{"formula": "V (vanadium)", "case": "(110)-cut slab, ca. 11 Å thick", "xc": "LDA", "density of electronic states g(E) within roughly 0.2 eV on either side of the Fermi level [states/eV per atom]": 1.722}
{"formula": "HfSn", "case": "(11-20)-cut slab, ≈8 Å thick, Hf → Be substitution at the outermost Hf sites", "xc": "GGA-PBEsol", "density of electronic states g(E) within roughly 0.2 eV on either side of the Fermi level [states/eV per atom]": 0.722}
{"formula": "Fe4Co", "sg": "C2/m", "case": "(100) surface, 3.5 Å film", "xc": "r²SCAN", "remark": "doubtful", "density of electronic states g(E) within roughly 0.2 eV on either side of the Fermi level [states/eV per atom]": 1.861}
{"formula": "B20 NiSi", "sg": "P213", "case": "(001) surface, 4.5 Å film", "xc": "GGA-PBEsol", "density of electronic states g(E) within roughly 0.2 eV on either side of the Fermi level [states/eV per atom]": 0.408}
{"formula": "InBi (indium bismuthide)", "sg": "No. 129", "xc": "PW91", "remark": "doubtful", "density of electronic states g(E) within roughly 0.2 eV on either side of the Fermi level [states/eV per atom]": 0.283}
{"formula": "rocksalt scandium monosulfide", "sg": "No. 225", "case": "(110) face, 10.9 Å slab", "xc": "GGA-PBEsol", "density of electronic states g(E) within roughly 0.2 eV on either side of the Fermi level [states/eV per atom]": 0.467}
{"formula": "V2HfTa2C5", "sg": "No. 71", "case": "(010) face, 4.4 Å slab", "xc": "GGA-PBE", "density of electronic states g(E) within roughly 0.2 eV on either side of the Fermi level [states/eV per atom]": 0.356}
{"formula": "TiNiSi2", "sg": "No. 59", "xc": "GGA-PBE", "density of electronic states g(E) within roughly 0.2 eV on either side of the Fermi level [states/eV per atom]": 0.342}
{"formula": "Ta2NbSi6", "sg": "No. 21", "xc": "GGA-PBEsol", "density of electronic states g(E) within roughly 0.2 eV on either side of the Fermi level [states/eV per atom]": 0.349}
{"formula": "Nb2AsP", "sg": "Imm2", "xc": "GGA-PBEsol", "remark": "doubtful", "density of electronic states g(E) within roughly 0.2 eV on either side of the Fermi level [states/eV per atom]": 0.172, "mean Fermi speed [10⁵ m/s]": 3.138}
{"formula": "Y2Ni2Ge", "case": "(100) film, about 8 Å thick (on the ordered crystal's own axes), with Cu for the outermost Ni", "xc": "LDA", "density of electronic states g(E) within roughly 0.2 eV on either side of the Fermi level [states/eV per atom]": 0.834}
{"formula": "Ru2Pt", "sg": "No. 71", "case": "(001) face, 4.1 Å slab", "xc": "GGA-PBE", "density of electronic states g(E) within roughly 0.2 eV on either side of the Fermi level [states/eV per atom]": 1.720}
{"formula": "AgAl3", "case": "(11-20) film, about 10 Å thick, with Mg for the outermost Ag", "xc": "GGA-PBEsol", "remark": "doubtful", "density of electronic states g(E) within roughly 0.2 eV on either side of the Fermi level [states/eV per atom]": 0.480}
{"formula": "Al (aluminum)", "case": "(111)-cut slab, ca. 12 Å thick", "xc": "revPBE", "remark": "doubtful: the k-mesh, or the interpolation on it, may be too coarse", "density of electronic states g(E) within roughly 0.2 eV on either side of the Fermi level [states/eV per atom]": 0.478}
{"formula": "Fe2Co5", "sg": "No. 12", "case": "(100) face, 4.1 Å slab", "xc": "GGA-PBEsol", "density of electronic states g(E) within roughly 0.2 eV on either side of the Fermi level [states/eV per atom]": 0.928, "spin polarization ratio near the Fermi energy [%]": -66.34, "max. atomic spin moment m_s [μ_B]": 2.773}
{"formula": "TaN (tantalum mononitride)", "case": "(10-10)-cut slab, ≈7 Å thick, Ta → V substitution at the outermost Ta sites", "xc": "LDA", "density of electronic states g(E) within roughly 0.2 eV on either side of the Fermi level [states/eV per atom]": 0.586}